## SrPtGe<sub>3</sub> in #107, uniaxial [001] strain of +3.6%
HSE06 results
theoretical band gap: 0.00 eV
expt.: unstrained SrPtGe3 (BaNiSn3 type, I4mm): band gap = 0 eV (a metal, no gap)

## Cd5Sn3Se8 in R-3m, -1.5% biaxial strain in the (0001) plane
PBEsol results
average volume per atom: 23.4 Å^3/atom